DFT results

formula, symmetry, functional, result
trigonal UCrAcO6, "P-31c, #163", r²SCAN+U, Cr 3d PDOS per atom integrated over occupied states 4.1; occupied Cr 3d band center relative to the valence band maximum -2.13 eV; Ac 6d PDOS per atom integrated over occupied states 0.9; occupied Ac 6d band center relative to the valence band maximum -3.47 eV; Ac 5f PDOS per atom integrated over occupied states 0.4; occupied Ac 5f band center relative to the valence band maximum -2.78 eV
La3Ni3Cu, Cmcm, r2SCAN, "La 5d PDOS per atom integrated over occupied states 2.5; lanthanum 5d band centre (filled states only, Fermi level at zero) -2.10 eV; La 4f PDOS per atom integrated over occupied states 0.2; lanthanum 4f band centre (filled states only, Fermi level at zero) -1.72 eV; Ni 3d PDOS per atom integrated over occupied states 8.9; nickel 3d band centre (filled states only, Fermi level at zero) -1.86 eV"
monoclinic V5TlS8, "Cm, #8", r2SCAN, Tl 6s PDOS per atom integrated over occupied states 1.9; occupied Tl 6s band center relative to the valence band maximum -5.06 eV; Tl 6p PDOS per atom integrated over occupied states 0.9; V 3d PDOS per atom integrated over occupied states 3.7; occupied V 3d band center relative to the valence band maximum -2.25 eV; S 3p PDOS per atom integrated over occupied states 4.7
trigonal In2Mg2LaBa, "P-3m1, #164", r2SCAN, "Ba 5p PDOS per atom integrated over occupied states 6.0; barium 5p band centre (filled states only, Fermi level at zero) -14.24 eV; La 5d PDOS per atom integrated over occupied states 2.6; lanthanum 5d band centre (filled states only, Fermi level at zero) -1.77 eV; La 4f PDOS per atom integrated over occupied states 0.1; lanthanum 4f band centre (filled states only, Fermi level at zero) -0.87 eV"